At the optB88-vdW//r2SCAN+rVV10 level, the reaction O-H* + ZnEt2 → O-ZnEt* + C2H6 (ZnEt2 = diethylzinc) on a-HfO2 with a surface OH coverage of 6.7 per nm² (1.19 nm² of surface per supercell) (remark: not checked against measurements; one patch of a glass that a learned potential made) shows an energy of the adsorbed products relative to the separated reactants of -2.09 eV, a reaction energy including product desorption, relative to the separated reactants of -1.78 eV, a ΔEr for non-interacting reactants going to non-interacting products, with the surface annealed of -1.88 eV and an energy required to desorb the gaseous product of 0.30 eV.